Within DFT-r2SCAN, orthorhombic AgCu3 (Pmmn, no. 59) is found to have an elastic stiffness constant C11 of 213 GPa, an elastic stiffness constant C12 of 131 GPa, an elastic stiffness constant C13 of 96.1 GPa, an elastic stiffness constant C22 of 149 GPa, an elastic stiffness constant C23 of 138 GPa and an elastic stiffness constant C33 of 173 GPa. Within DFT-r2SCAN, tetragonal In2TaTi3 (P4/mmm, no. 123) is found to have a net spin moment of 0.00 μ_B/atom.